Calculated properties

## Li4TaBiNb2O12 [C2]
PBEsol results
density: 5.266 g/cm³
mean distance to the nearest neighbour: 1.986 Å
lattice constant a: 5.111 Å
lattice constant b: 9.803 Å
lattice constant c: 10.22 Å
β of the conventional cell: 101.6 °

## Pt2Pd6SiGe7 [Cm]
r2SCAN results
density: 10.12 g/cm³
mean distance to the nearest neighbour: 2.478 Å
lattice constant a: 12.42 Å
lattice constant b: 7.202 Å
lattice constant c: 5.742 Å
β of the conventional cell: 90.07 °

## ScGa2In3N6 [C2/m, No. 12]
PBEsol results
density: 7.487 g/cm³
mean distance to the nearest neighbour: 2.189 Å
lattice constant a: 5.484 Å
lattice constant b: 9.538 Å
lattice constant c: 5.501 Å
β of the conventional cell: 109.1 °

## Pb3CdSn2Se6 [Cmmm, No. 65]
PBEsol results
density: 7.464 g/cm³
mean distance to the nearest neighbour: 2.905 Å
lattice constant a: 6.006 Å
lattice constant b: 17.84 Å
lattice constant c: 6.002 Å
mean distance from Se to its 6 nearest neighbours: 2.994 Å

## Mg3Zn2HgO6 [C2, No. 5]
PBEsol results
density: 5.489 g/cm³
mean distance to the nearest neighbour: 1.992 Å
lattice constant a: 10.26 Å
lattice constant b: 4.700 Å
lattice constant c: 6.555 Å
β of the conventional cell: 106.8 °

## corundum-type Ti2O3 [R-3c]
PBEsol results
density: 4.705 g/cm³
mean distance to the nearest neighbour: 1.996 Å
lattice constant a: 5.035 Å
lattice constant c: 13.86 Å
mean distance from Ti to its 6 nearest neighbours: 2.025 Å
lab value: density = 4.486 g/cm³ (298 K), a = 5.139, c = 13.659 Å (D5_1)

## Al4NAs3 [I-42m, No. 121]
PBE results
density: 3.719 g/cm³
mean distance to the nearest neighbour: 2.155 Å
lattice constant a: 5.406 Å
lattice constant c: 10.60 Å
mean distance from Al to its nearest neighbour: 1.967 Å

## AlGaZnO4 [Imma, No. 74]
PBEsol results
density: 5.394 g/cm³
mean distance to the nearest neighbour: 1.937 Å
lattice constant a: 5.774 Å
lattice constant b: 5.849 Å
lattice constant c: 8.243 Å
mean distance from Al to its 6 nearest neighbours: 1.928 Å

## ScVNi3N5 [Amm2, No. 38]
PBEsol results
density: 4.147 g/cm³
mean distance to the nearest neighbour: 1.780 Å
lattice constant a: 3.186 Å
lattice constant b: 9.165 Å
lattice constant c: 9.378 Å
mean distance from V to its 3 nearest neighbours: 1.799 Å

## SrCaZrTiO6 [I-4, No. 82]
PBE results
density: 4.705 g/cm³
mean distance to the nearest neighbour: 2.102 Å
lattice constant a: 5.614 Å
lattice constant c: 8.126 Å
mean distance from Sr to its 12 nearest neighbours: 2.848 Å
mean distance from Ca to its 12 nearest neighbours: 2.838 Å

## ThSc [P4/mmm]
r2SCAN results
density: 8.059 g/cm³
mean distance to the nearest neighbour: 3.399 Å
mean distance from Th to its 12 nearest neighbours: 3.433 Å
mean distance from Sc to its 12 nearest neighbours: 3.433 Å

## ordered Be5Hf0.5Zr0.5 [P6/mmm, No. 191]
PBE results
density: 4.848 g/cm³
mean distance to the nearest neighbour: 2.238 Å
lattice constant a: 4.544 Å
lattice constant c: 6.894 Å
mean distance from Zr to its 18 nearest neighbours: 2.779 Å
mean distance from Hf to its 18 nearest neighbours: 2.772 Å

## Cu2AlInSe4 [I-4, No. 82]
PBE results
density: 5.104 g/cm³
mean distance to the nearest neighbour: 2.465 Å
lattice constant a: 5.755 Å
lattice constant c: 11.49 Å
mean distance from In to its 4 nearest neighbours: 2.642 Å
mean distance from Al to its 4 nearest neighbours: 2.441 Å

## FeNi2GaN [P4/mmm, No. 123]
PBE results
density: 7.844 g/cm³
mean distance to the nearest neighbour: 2.050 Å
mean distance from Fe to its 2 nearest neighbours: 1.888 Å
mean distance from Ni to its 2 nearest neighbours: 1.898 Å

## Hf2Ti2AuZn [Cm, No. 8]
PBEsol results
density: 11.16 g/cm³
mean distance to the nearest neighbour: 2.787 Å
lattice constant a: 11.42 Å
lattice constant b: 3.112 Å
lattice constant c: 6.212 Å
β of the conventional cell: 105.5 °

## Al2TaNbO8 [P2, No. 3]
PBE results
density: 6.114 g/cm³
mean distance to the nearest neighbour: 1.911 Å
lattice constant a: 4.565 Å
lattice constant b: 5.513 Å
lattice constant c: 4.920 Å
β of the conventional cell: 91.31 °